First-principles data

the gas-phase reaction PH2(OMe) → PH + MeOH / PBE0-D3(BJ) / magnitude of the transition state's imaginary frequency 1405 cm-1 / P-H distance in the transition state (breaking bond) 1.620 Å / P-O distance in the transition state (breaking bond) 1.914 Å / O-H distance in the transition state (forming bond) 1.177 Å
amorphous multicomponent oxide with In, Ga and Zn cations in a mole ratio of 3:1:1, O atom (bonded to 1 In, 1 Ga and 2 Zn; to 2 In, 1 Ga and 1 Zn without the defect; 2.17 Å from the defect) at an O vacancy holding one H (charge +1; as H on metal; the missing O was bonded to 2 In and 1 Zn; nearest metals In at 1.8 Å, Zn at 1.9 Å, In at 2.1 Å, In at 3.3 Å and Zn at 3.4 Å) / LAK on r2SCAN geometries (remark: such values missed their lab check; a learned potential made the glass; includes a lasting rearrangement of the glass) / quadrupole coupling C_Q of ¹⁷O -1.87 MHz
formation of [Fe(C$_{2}$H$_{4}$NO$_{2}$)(H$_{2}$O)$_{4}$]²⁺ and 2 H$_{2}$O from [Fe(H$_{2}$O)$_{6}$]³⁺ and C$_{2}$H$_{4}$NO$_{2}$⁻ in aqueous solution, ligand, in any protonation state: acetohydroxamate / ωB97M-V/SMD//B3LYP-D4 with no outer waters (remark: this method missed its lab check; the method's mean absolute error on like measurements is 8.1 log units) / log10 of the binding constant at 25 °C 30.1 / standard Gibbs energy of reaction at 25 °C -171.9 kJ/mol
stack of MoS2, WS2 and WS2 (bottom to top) in AbA BcB AbA stacking, stacking order: bottom → top, anions: uppercase, in-plane lattices: strained to match / rev-vdW-DF2 with spin-orbit coupling (remark: not checked against measurements) / share of the conduction band minimum on layer 2 from the bottom 0.00 % / share of the conduction band minimum on layer 3 from the bottom 0.00 %
InGaZnO$_{4}$ in a low-density amorphous state at 5.24 g/cm³, O atom (bonded to 2 Ga and 1 Zn; 3.43 Å from the defect) at an O vacancy (charge +2; the missing O was bonded to 1 In and 2 Zn; nearest metals Zn at 2.2 Å, In at 2.4 Å, Zn at 3.0 Å, Ga at 3.1 Å and Ga at 3.2 Å) / DFT (r2SCAN) (remark: not checked against measurements; a learned potential made the glass; without the cell's charged background, about 0.2 eV higher per unit of positive charge; with the core hole its sign may differ) / initial-state O 1s binding-energy shift (relative to its element's mean in the defect-free film) 0.57 eV / initial-state O 1s binding-energy shift (relative to the same atom without the defect) 0.61 eV
amorphous multicomponent oxide with In, Ga and Zn cations in a mole ratio of 3:1:2, O atom (neighbours Zn at 1.97 Å (which has 4 O), Zn at 2.02 Å (5 O), In at 2.13 Å (3 O), Ga at 2.13 Å (5 O); 3.03 Å from the defect) at an O vacancy (charge +1; the missing O was bonded to 1 In, 2 Ga and 1 Zn; nearest metals In at 1.8 Å, Ga at 2.1 Å, Zn at 2.1 Å, Ga at 2.2 Å and In at 3.8 Å) / LAK on r2SCAN geometries (remark: not checked against measurements; a learned potential made the glass; it may ionize in a larger cell; this form is never the stable one in HSE06) / isotropic ¹⁷O hyperfine coupling -45.0 MHz / principal ¹⁷O hyperfine value (smallest in size) -34.8 MHz / principal ¹⁷O hyperfine value (middle in size) -35.1 MHz / principal ¹⁷O hyperfine value (largest in size) -65.1 MHz
ligand-transfer intermediate in the gas-phase reaction TaF$_{5}$ + BH$_{3}$ → TaHF$_{4}$ + BH$_{2}$F, spin multiplicity 1, containing both the breaking and the forming bonds / ωB97X-D3(BJ) / entropy at 298 K and 1 bar relative to the separated reactants -140.7 J/(mol K) / Ta-B distance (additional bond between the two reactants) 2.61 Å / Ta-B Mayer bond order (additional bond between the two reactants) 0.20 / total Hirshfeld charge on the first reactant's atoms 0.11 e
W(CH$_{3}$) adsorbed on the W(110) surface / optB88-vdW//rev-vdW-DF2 (remark: the same calculation in rev-vdW-DF2 missed its lab check) / formation energy (against W(s), CH4(g) and H2(g)) 1.31 eV
missing O atom near the interface of amorphous HfO$_{2}$ with amorphous InGaZn$_{4}$O$_{7}$, mixed Hf/Zn coordination (3 Hf, 1 Zn), 3.1 Å inside a-HfO$_{2}$ from interface 2, E$_{F}$ at the top of the a-InGaZn$_{4}$O$_{7}$ valence band, μ set by molecular O$_{2}$ / HISS (remark: one site in one model; a nearby site is lower; a lower state of another sort isn't counted; not converged with the cell's size; a lower structure may be missing; not checked against measurements) / formation energy (charge +2) -2.71 eV
dissociation of adsorbed CH$_{3}$CHCH into adsorbed CH$_{3}$CCH and H on Ru(10$\bar{1}$5) / r2SCAN+rVV10//rev-vdW-DF2 (remark: the same calculation in rev-vdW-DF2 missed its lab check) / activation barrier from the adsorbed reactant 0.15 eV
S substituting for Ti at the coincidence interface of C54 TiSi2(001) with Ta-terminated WC-type TaN(0001), substituting on the most open Ti site, one solute atom per 1.38 nm², matched at 7:19 surface cells, rotated by 4.2°, TaN strained by -1.2% and -1.8%, with a the shortest axis and c the longest / DFT (r2SCAN) (remark: not checked against measurements; an idealized interface, with no sites tried inside the TaN; the host has moments that may be an artifact) / segregation energy from a substitutional site in bulk TiSi2 (negative if bound) -2.90 eV
clean m-HfO$_{2}$($\bar{1}$11), etch step *HfCl + HCl(g) → *HfCl-Cl + H (on 1 O) (HCl splitting its H-Cl bond; once the site has reacted with 1 HCl), surface area of 1.31 nm² per cell / r2SCAN+rVV10 (remark: the saddle covers only a later part of the step) / zero-point correction to the activation barrier (from the start of the path) 0.00 eV / zero-point correction to the transition-state energy (relative to the separated reactants) 0.14 eV
H:Si(111) surface, reaction SiH3(g) + H* → SiH4(g) (abstraction by a radical) at a surface Si atom, in-plane supercell area of 1.15 nm² / r2SCAN+rVV10 / change in the cell's outward dipole (after the step, with any gaseous product gone, from the surface before the step) -0.01 e Å
clean InP(001)-2×4 with mixed dimers, reaction In(CH3)3(g) → In(CH3)2* + CH3* (dissociative adsorption; In(CH3)2 goes to the P atom and CH3 to the In atom) at the two atoms of one dimer (bare In and bare P), 2.77 nm² cell / rev-vdW-DF2//r2SCAN+rVV10 (remark: r2SCAN+rVV10 missed its lab check on barriers) / activation barrier (from the adsorbed state) 0.30 eV / transition-state energy (relative to the separated reactants) -0.48 eV / reverse barrier 0.69 eV
amorphous SiO$_{2}$ surface model (OH coverage = 4.1 nm⁻²), band of the rock of CH3 bonded to C (mixed with the skeletal bend at N bonded to two C and Hf; skeletal bend at Hf bonded to three N and O; the 3rd highest in wavenumber of 3 such; one mode per cell) at the reacting site before the step O-H* + O-Hf(NEtMe)3* → (O)2Hf(NEtMe)2* + HNEtMe (earlier: Hf(NEtMe)4 binds at O-H and loses NEtMe as HNEtMe), in-plane cell area of 1.5 nm² / DFT (PBEsol) (remark: not checked against measurements; one small patch, and a learned potential made the glass) / infrared intensity (per cell, field normal to the surface) 1.1 km/mol
gas-phase abstraction from MoOCl$_{3}$ by CH$_{3}$ to form MoOCl$_{2}$ and CH$_{3}$Cl / PW6B95-D3(BJ)//ωB97X-D3(BJ) (remark: the same calculation in ωB97M-V missed its lab check on transition metals' reaction enthalpies) / reaction enthalpy at 298 K -27.0 kJ/mol